Computed values

Calculations on an In substitutional on Al (In_Al) in ordered Ga0.5Al0.5Sb (space group P-4m2) (chemically ordered alloy) with DD-RSH-CAM yield an only stable charge state of 0.00 e.